{"formula": "Ga1 In1 O4 Zn1", "sg": "P2/m", "case": "oxygen–hafnium defect pair (O_i–Hf_In), Ga and Zn ordered in rows, charge 0, spin 1/2, on the In site with 6 O at a mean 2.19 Å, about Cs symmetry, nucleus: In with 6 O at 2.09 to 2.25 Å, 4.45 Å from the atom with the most spin, mean of 2 alike", "xc": "r2SCAN on HSE06 geometries", "remark": "this charge is never the stable one; the isotropic part lacks core polarization", "¹¹⁵In isotropic hyperfine constant [MHz]": 20.3, "¹¹⁵In dipolar hyperfine coupling T (A∥ = A_iso + 2T) [MHz]": 2.11}